Computed values

crystal  space group  case  functional  result
PtSi3Zr4  Pm  -  DFT (PBE)  mean distance from the Zr site to its 7 nearest neighbours 2.835 Å
Mn2STe  Pm  +1.5% uniaxial strain along [100]  DFT (PBEsol)  lattice constant b 4.008 Å; lattice constant c 6.978 Å; density 5.114 g/cm³; mean distance to the nearest neighbour 2.371 Å; shortest distance from Mn to its first shell of neighbours 2.268 Å; longest distance from Mn to its first shell of neighbours 2.329 Å